DFT results

aluminium nitride, Y incorporated on the Al sublattice adjacent to a N self-interstitial (Y_Al–N_i), charge +2, spin 1/2, about C1 symmetry, nucleus: Al with 5 N at 1.86 to 2.14 Å and 2 Al at 2.61 to 2.62 Å, 1.88 Å from the atom with the most spin
functional: HSE06
remark: the isotropic part lacks core polarization
isotropic hyperfine parameter a for ²⁷Al: 3.00 MHz
b(²⁷Al) = (A∥ − A_iso)/2: 3.97 MHz